{"compound": "orthorhombic CaTi₂O₄", "space_group": "No. 63", "method": "r²SCAN", "shear modulus μ [GPa]": 98, "Young's modulus E [GPa]": 252}
{"compound": "spinel CdAl₂O₄", "space_group": "No. 227", "method": "HSE", "calculated lowest direct bandgap [eV]": 4.50, "density [g/cc]": 5.22, "energy above the convex hull of competing phases [meV atom⁻¹]": 10}
{"compound": "trigonal Mg₂V₂C", "space_group": "No. 164", "method": "DFT-LDA", "bulk modulus [GPa]": 64}
{"compound": "hexagonal Ir₆Sn₅B₂", "space_group": "No. 189", "method": "r²SCAN", "magnetic moment per atom [Bohr magnetons per atom]": 0.00}
{"compound": "monoclinic NaTaTe₂", "space_group": "No. 11", "system": "(100) face", "method": "r2SCAN+rVV10", "γ_surf [J/m²]": 0.41}
{"compound": "triclinic Ca₁₂Al₁₄O₃₃", "space_group": "No. 1", "method": "r²SCAN", "volume per atom [Å^3/atom]": 14.6}
{"compound": "4H-BaMnO3", "space_group": "P63/mmc", "system": "(20-21) surface", "method": "r²SCAN", "γ_surf [J/m²]": 1.12}
{"compound": "Pb4Al6O13", "space_group": "I-43m", "method": "r²SCAN", "volume per atom [Å^3/atom]": 16.3}